Task: estimate the DFT-r2SCAN result for Hf6ZrIn in Amm2.
Answer: unscreened plasma energy of free electrons 2.90 eV, least unscreened plasma energy over polarisations 2.19 eV, lowest plasmon 16.42 eV, plasmonic quality −ε1/ε2 at 633 nm 0.08, sunlight absorbed by an opaque piece 39 % and daylight through a 10 nm film 22 %

Task: estimate the r2SCAN+rVV10 result for AuNb2S4 in P3m1.
Answer: unscreened plasma energy of free electrons 2.42 eV, least unscreened plasma energy over polarisations 0.46 eV, lowest plasmon 0.81 eV, width of clear window above plasmon 0.37 eV, sunlight absorbed by an opaque piece 64 % and daylight through a 10 nm film 42 %

Task: estimate the DFT-r2SCAN result for WAs2 in Cmc21.
Answer: unscreened plasma energy of free electrons 2.11 eV, least unscreened plasma energy over polarisations 1.73 eV, lowest plasmon 21.88 eV, interband onset 0.31 eV, sunlight absorbed by an opaque piece 51 % and daylight through a 10 nm film 25 %

Task: estimate the DFT-r2SCAN result for TiPd5Au2 in I4/mmm.
Answer: unscreened plasma energy of free electrons 3.39 eV, least unscreened plasma energy over polarisations 3.33 eV, plasmonic quality −ε1/ε2 at 633 nm 0.42, sunlight absorbed by an opaque piece 33 %, daylight through a 10 nm film 14 % and width of hyperbolic range 0.00 eV

Q: What does DFT-r2SCAN give for SrGa4Sn4 in P42/nmc?
A: The unscreened plasma energy of free electrons is 3.89 eV, the least unscreened plasma energy over polarisations is 3.80 eV, the lowest plasmon is 12.95 eV, the plasmonic quality −ε1/ε2 at 633 nm is 0.83, the sunlight absorbed by an opaque piece is 23 % and the daylight through a 10 nm film is 12 %.

Task: estimate the DFT-r2SCAN result for YMgZr2 in P4mm.
Answer: unscreened plasma energy of free electrons 3.05 eV, least unscreened plasma energy over polarisations 2.41 eV, lowest plasmon 13.61 eV, plasmonic quality −ε1/ε2 at 633 nm 0.29, sunlight absorbed by an opaque piece 38 % and daylight through a 10 nm film 24 %

Task: estimate the r2SCAN+rVV10 result for Ac2IrBr in R-3m.
Answer: unscreened plasma energy of free electrons 2.35 eV, least unscreened plasma energy over polarisations 0.93 eV, lowest plasmon 11.97 eV, sunlight absorbed by an opaque piece 59 %, daylight through a 10 nm film 52 % and width of hyperbolic range 0.00 eV

Q: What does DFT-r2SCAN give for YAuSi3 in P2/m?
A: The unscreened plasma energy of free electrons is 3.62 eV, the least unscreened plasma energy over polarisations is 2.17 eV, the lowest plasmon is 16.11 eV, the sunlight absorbed by an opaque piece is 45 %, the daylight through a 10 nm film is 21 % and the width of hyperbolic range is 0.00 eV.

Task: estimate the DFT-r2SCAN result for CsCl-type ScSb.
Answer: unscreened plasma energy of free electrons 4.28 eV, lowest plasmon 6.54 eV, sunlight absorbed by an opaque piece 44 %, daylight through a 10 nm film 25 % and mean interband ε2 from 800 to 2500 nm 20

Q: What does DFT-r2SCAN give for CaPdIn4 in Pmma?
A: The unscreened plasma energy of free electrons is 4.49 eV, the least unscreened plasma energy over polarisations is 4.06 eV, the lowest plasmon is 11.95 eV, the plasmonic quality −ε1/ε2 at 633 nm is 0.66, the sunlight absorbed by an opaque piece is 31 % and the daylight through a 10 nm film is 17 %.

Task: estimate the DFT-r2SCAN result for SrIn6Ga2 in P4/mmm.
Answer: unscreened plasma energy of free electrons 5.94 eV, least unscreened plasma energy over polarisations 5.21 eV, lowest plasmon 11.47 eV, plasmonic quality −ε1/ε2 at 633 nm 1.1, sunlight absorbed by an opaque piece 21 % and daylight through a 10 nm film 14 %

Task: estimate the DFT-r2SCAN result for Zr2Rh3In2 in R-3m.
Answer: unscreened plasma energy of free electrons 3.45 eV, least unscreened plasma energy over polarisations 3.16 eV, lowest plasmon 12.33 eV, sunlight absorbed by an opaque piece 49 %, daylight through a 10 nm film 28 % and width of hyperbolic range 0.00 eV

Q: What does DFT-r2SCAN give for Ba2Au2SnP in P-6m2?
A: The unscreened plasma energy of free electrons is 3.18 eV, the least unscreened plasma energy over polarisations is 0.45 eV, the lowest plasmon is 10.58 eV, the sunlight absorbed by an opaque piece is 57 %, the daylight through a 10 nm film is 43 % and the width of hyperbolic range is 0.32 eV.

Task: estimate the DFT-r2SCAN result for Sc3Pt4In in Pmma.
Answer: unscreened plasma energy of free electrons 5.59 eV, least unscreened plasma energy over polarisations 5.01 eV, lowest plasmon 11.98 eV, plasmonic quality −ε1/ε2 at 633 nm 1.2, sunlight absorbed by an opaque piece 34 % and daylight through a 10 nm film 55 %

Task: estimate the DFT-r2SCAN result for Ti5Ni4P4 in I4/m.
Answer: unscreened plasma energy of free electrons 2.82 eV, least unscreened plasma energy over polarisations 2.59 eV, lowest plasmon 20.26 eV, sunlight absorbed by an opaque piece 45 %, daylight through a 10 nm film 28 % and width of hyperbolic range 0.00 eV

Task: estimate the DFT-r2SCAN result for WFe5 in P4/mmm.
Answer: unscreened plasma energy of free electrons 4.72 eV, lowest plasmon 15.98 eV, plasmonic quality −ε1/ε2 at 633 nm 0.05, sunlight absorbed by an opaque piece 38 %, daylight through a 10 nm film 20 % and width of hyperbolic range 0.00 eV

Q: What does r2SCAN+rVV10 give for CsPd2Cl8 in P2/m?
A: The unscreened plasma energy of free electrons is 2.60 eV, the least unscreened plasma energy over polarisations is 0.10 eV, the lowest plasmon is 3.49 eV, the width of clear window above plasmon is 4.48 eV, the sunlight absorbed by an opaque piece is 63 % and the daylight through a 10 nm film is 55 %.

Q: What does DFT-r2SCAN give for LaZr in Pbcm?
A: The unscreened plasma energy of free electrons is 2.84 eV, the least unscreened plasma energy over polarisations is 2.56 eV, the lowest plasmon is 10.30 eV, the plasmonic quality −ε1/ε2 at 633 nm is 0.33, the sunlight absorbed by an opaque piece is 33 % and the daylight through a 10 nm film is 18 %.

Task: estimate the r2SCAN+U+rVV10 result for NaV2Br6 in C2/m.
Answer: unscreened plasma energy of free electrons 0.42 eV, least unscreened plasma energy over polarisations 0.22 eV, lowest plasmon 0.55 eV, width of clear window above plasmon 3.62 eV, sunlight absorbed by an opaque piece 88 % and daylight through a 10 nm film 93 %

Task: estimate the DFT-r2SCAN result for Pd3Cu3Zn2 in Pmmm.
Answer: unscreened plasma energy of free electrons 6.30 eV, least unscreened plasma energy over polarisations 5.41 eV, plasmonic quality −ε1/ε2 at 633 nm 0.51, sunlight absorbed by an opaque piece 32 %, daylight through a 10 nm film 26 % and width of hyperbolic range 0.00 eV

Q: What does DFT-r2SCAN give for Ag3GeS4 in I-42m?
A: The unscreened plasma energy of free electrons is 2.24 eV, the least unscreened plasma energy over polarisations is 2.12 eV, the lowest plasmon is 1.34 eV, the width of clear window above plasmon is 0.00 eV, the sunlight absorbed by an opaque piece is 74 % and the daylight through a 10 nm film is 87 %.

Q: What does DFT-r2SCAN give for InGaSn in Fmmm?
A: The unscreened plasma energy of free electrons is 8.48 eV, the least unscreened plasma energy over polarisations is 7.89 eV, the lowest plasmon is 12.48 eV, the plasmonic quality −ε1/ε2 at 633 nm is 1.8, the sunlight absorbed by an opaque piece is 12 % and the daylight through a 10 nm film is 10 %.

Task: estimate the DFT-r2SCAN result for BaRh4As2 in P42/mnm.
Answer: unscreened plasma energy of free electrons 3.58 eV, least unscreened plasma energy over polarisations 2.54 eV, lowest plasmon 16.18 eV, plasmonic quality −ε1/ε2 at 633 nm 0.29, sunlight absorbed by an opaque piece 39 % and daylight through a 10 nm film 22 %

Q: What does DFT-r2SCAN give for ScCoBN in P4/nmm?
A: The unscreened plasma energy of free electrons is 3.19 eV, the least unscreened plasma energy over polarisations is 2.95 eV, the lowest plasmon is 11.34 eV, the sunlight absorbed by an opaque piece is 52 %, the daylight through a 10 nm film is 34 % and the width of hyperbolic range is 0.00 eV.